First-principles data

- CoNiAl2 [Cm], on the lattice of PtNiAl2: DFT-r2SCAN nearest-neighbor distance averaged over all atoms 2.539 Å, average Co-site bond length (13 nearest neighbors) 2.728 Å